Simulation summary

1. surface reaction SiHCl₃* → SiHCl₂* + Cl* on silicon-terminated Mo₃Si(110) precovered with 3.7 PF₃/nm², supercell area of 1.35 nm²: harmonic transition-state theory on rev-vdW-DF2 (remark: this method missed its lab check on clean surfaces' barriers; a lower path, on which other bonds change too, may exist) log10 of the forward rate coefficient in s⁻¹ at 200 °C 5.1, log10 of the forward rate coefficient in s⁻¹ at 300 °C 6.2, log10 of the forward rate coefficient in s⁻¹ at 400 °C 7.1, log10(k_rev/s⁻¹) at 300 °C, per site at unit coverages 2.9
2. Pd (#225), bound vacancy–helium pair: RPBE on rescaled r2SCAN geometries (remark: not checked against measurements; run without spin, though r2SCAN would give the crystal moments) log₁₀(N_vac/N_host) for a trapped He fraction of 0.5 at T = 100 °C -34.4, log₁₀(N_vac/N_host) for a trapped He fraction of 0.5 at T = 400 °C -18.6, log₁₀(N_vac/N_host) for a trapped He fraction of 0.5 at T = 800 °C -11.3
3. SiH₂* → SiH* + H* on Co/Si-terminated CoSi₂(110): harmonic transition-state theory on rev-vdW-DF2 (remark: this method missed its lab check on barriers; the saddle has no imaginary mode on a rigid slab) log10 of the forward rate coefficient in s⁻¹ at 200 °C 12.9, log10 of the forward rate coefficient in s⁻¹ at 300 °C 12.9, log10 of the forward rate coefficient in s⁻¹ at 400 °C 12.9, log10(k_rev/s⁻¹) at 300 °C, per site at unit coverages 9.7
4. cyclo[C(CH)CCCCH(O)](ads) on Ir(100): rev-vdW-DF2 adsorbate net charge from Bader charge analysis -1.30 e, adsorption-induced work function shift Δφ for a surface area of 1.19 nm² per adsorbate -0.47 eV, highest harmonic wavenumber of the adsorbate 3002 cm^-1
5. gaseous Si(SiH3)F, name: fluoro(silyl)silicon: binary-encounter-Bethe (BEB) theory on G0W0 levels//ωB97X-D3(BJ) (remark: not checked against measurements) electron ionization (EI) cross-section peak energy 64 eV
6. In-Zn-O in the amorphous phase (In:Zn at. ratio 1:1), Zn atom (bonded to 4 O; 3.15 Å from the defect) at an O vacancy (charge +2; the missing O was bonded to 4 In; nearest metals In at 2.3 Å, In at 2.5 Å, In at 2.7 Å, In at 2.8 Å and Zn at 3.1 Å): r2SCAN (remark: not checked against measurements; a learned potential made the glass; includes a lasting rearrangement of the glass; without the cell's charged background, about 0.2 eV higher per unit of positive charge; with the core hole its sign may differ) Zn 1s binding energy shift without final-state effects, relative to the Zn average in the defect-free film 0.50 eV, Zn 1s binding energy shift in the initial-state approximation, relative to the same atom without the defect 0.21 eV
7. second transition state in the aqueous cleavage of the Sn-O bond of Sn(CH3)(OH)2-OSn(OH)2CH3 (a cluster model of a tin-oxo resist) by HF, 3 further explicit waters, etchant at 1 mol/L, a path on which the metal first binds the new group; at this point: Sn-O breaks: B3LYP-D4/C-PCM internuclear distance of the scissile Sn–O bond to the leaving group 2.999 Å, absolute value of the imaginary frequency 51 cm^-1
8. reaction Ru(Me-amd)2(CO)2(g) + Al(C2H5)3(g) → RuAl(s) + 5 C2H4(g) + 4 HCN(g) + 2 CO(g) + 9/2 H2(g), Me-amd: N,N'-dimethylacetamidinate: ωB97M(2) with measured sublimation enthalpies and rev-vdW-DF2's formation energy of the solid (remark: the same calculation in ωB97M-V missed its lab check) ΔHr at 298 K 8.81 eV
9. HfO2 (Pca21), C on O's site next to Ta on Hf's site, charge 0, spin 1/2, on the O site with 3 Hf at a mean 2.10 Å, about C1 symmetry, nucleus: O with 3 Hf at 2.14 to 2.24 Å and 1 Ta at 2.21 Å, 2.74 Å from the atom with the most spin: r2SCAN on HSE06 geometries (remark: this charge is never the stable one; the electron may be partly the host's own) e²qQ/h for ¹⁷O -2.18 MHz, Voronoi atomic spin population ρ 0.043 electrons
10. GaN, Be_Ga–Ca_Ga complex, M_tot = 1 μ_B at q = -1, M_tot = 0 μ_B at q = -2: HISS (remark: the pair isn't bound at some charges; such values missed their lab check) lattice relaxation energy in charge state -1, starting from the relaxed structure of charge state -2 0.76 eV, Huang–Rhys factor for lattice relaxation after the charge-state change -2 → -1, evaluated in charge state -1 17, 1D effective phonon energy ħΩ, charge -1, -1/-2 CCD 40 meV, lattice relaxation energy in charge state -2, starting from the relaxed structure of charge state -1 0.78 eV, Huang–Rhys factor for lattice relaxation after the charge-state change -1 → -2, evaluated in charge state -2 16, 1D effective phonon energy ħΩ, charge -2, -1/-2 CCD 43 meV
11. the gas-phase abstraction W((CH3)3CN)2(N(CH3)2)2 + CH3 → W((CH3)3CN)2(CH3NCH2)(N(CH3)2) + CH4: PBE0-D3(BJ)//ωB97X-D3(BJ) (remark: the same calculation in ωB97M-V missed its lab check on activation energies) enthalpy barrier at 298 K with respect to the free reactants on the doublet potential energy surface 16.1 kJ mol⁻¹
12. amorphous In-Ga-Zn oxide (In:Ga:Zn = 2:3:1), O atom (bonded to 2 In and 2 Ga at 1.88 to 2.61 Å), defect-free, quenched sample 7: HSE06 on r2SCAN geometries (remark: such values missed their lab check; a learned potential made the glass) NQCC C_Q for ¹⁷O 4.74 MHz